DFT results

1. LiBiO3 in R-3, neutral vacant Bi site (Va_Bi), supercell of 40 atoms: r2SCAN mean outward shift of the defect site's first shell of neighbours 0.228 Å, largest shift of a host atom 0.351 Å
2. CdFe2Sb2P6O24 in R-3: PBE net magnetic moment 0.29 μB/atom
3. Ge3N4 in I-43d, C substituting for N, 6.25% C: HSE06@PBE theoretical widest gap near the Fermi level 2.169 eV, theoretical gap between filled and empty levels 2.169 eV, net spin moment of the cell 1 μB, largest spin moment on one atom 0.236 μB
4. BiSb3Se2Te4 in Pm, nanosheet, 1 layer thick: r2SCAN+D3(BJ) (remark: doubtful) electron affinity 4.05 eV
5. ordered Zr0.5Ti0.5N(11-20) surface in P-6m2, 7.6 Å thin film: PBEsol mean distance to the nearest neighbour 2.067 Å, distance between the film's outermost nuclei 6.195 Å, shortest distance between two atoms 1.965 Å
6. LiAgTaNbO6 in R3: PBEsol elastic Debye temperature 408.1 K
7. HfTiSiGe in P1, neutral vacant Hf site (Va_Hf) (next to 3 Ge and 4 Si), supercell of 32 atoms: PBEsol mean outward shift of the defect site's first shell of neighbours -0.150 Å, largest shift of a host atom 0.272 Å
8. ordered W0.5Mo0.5S2 in R3m, P atom occupying a S lattice site (P_S) (site 4 of 4), on 1 of 16 sublattice sites: r2SCAN+D3(BJ) substitution energy 1.83 eV